First-principles data

Pd7In3 (C2/m), (010) surface, 8.2 Å film | DFT-PBEsol | vacuum work function: 4.61 eV
Ru (R-3m), (11-20) surface, 6.7 Å film | DFT-PBEsol | vacuum work function: 4.58 eV; vs observed: Ru (hexagonal close packed, P63/mmc): work function 4.71 eV
ordered Zr0.5Ti0.5Mn2, (10-10) thin film, ≈12 Å thick, Mn → Cr substitution at the outermost Mn sites | DFT-PBEsol | vacuum work function: 3.64 eV
CsVSe2 (C2/c, #15), (100) slab, thickness t = 10.5 Å | DFT-r2SCAN | vacuum work function: 3.32 eV
Mg3La (P63/mmc, #194), (0001) slab, thickness t = 7.9 Å | DFT-PBEsol | vacuum work function: 3.29 eV
Au6Ag2In (C2/m, #12), (010) slab, thickness t = 4.2 Å | DFT-PBEsol | vacuum work function: 4.92 eV
TiNi2Si6 (P-3m1), (10-10) surface, 9.6 Å film | DFT-PBEsol | vacuum work function: 4.87 eV
Cr3C (Pnma, #62), (010) slab, thickness t = 16.5 Å | v2-sregTM | vacuum work function: 4.27 eV
CuZn2Al (I4/mmm, #139), (100) slab, thickness t = 3.8 Å | rev-vdW-DF2 | vacuum work function: 4.36 eV
CaMgAuIn (C2/m, #12), (110) slab, thickness t = 12.4 Å | DFT-HSE06 | vacuum work function: 3.83 eV
CuSn2 (Fm-3m), (111) surface, 18.5 Å film | DFT (LDA) | vacuum work function: 4.40 eV
Co2AgCu2Al5 (Cm, #8), (010) slab, thickness t = 8.0 Å | DFT-PBEsol | vacuum work function: 4.67 eV